Simulation summary

According to r2SCAN, the (201) surface of Mn4CoGa in P42/mmc has a surface energy of 1.87 J/m². At the r2SCAN level, a (11-1)-oriented B1 Ba1 Be1 F7 surface in P2_1, monoclinic (remark: perhaps lowered by a distortion) shows a surface energy of 0.32 J/m². According to r²SCAN+rVV10, a (111)-oriented L21 Rh2MnSi surface has a surface energy of 2.34 J/m². According to r2SCAN, a (11-1)-oriented Ba1 O3 Re1 surface in C2/m, monoclinic has a surface energy of 0.49 J/m². According to r2SCAN, a (211)-oriented Rh1 V1 surface in Pm-3m, cubic (remark: perhaps lowered by a distortion) has a surface energy of 2.12 J/m². According to r2SCAN, a (103)-oriented Ta3 W1 surface in P4/mmm, tetragonal has a surface energy of 2.92 J/m². At the r2SCAN level, the (20-1) surface of Al2SiO5 in C2/m shows a surface energy of 0.97 J/m². At the r2SCAN level, the (001) surface of Na3Fe2IrAs3 in Pmmn shows a surface energy of 0.26 J/m².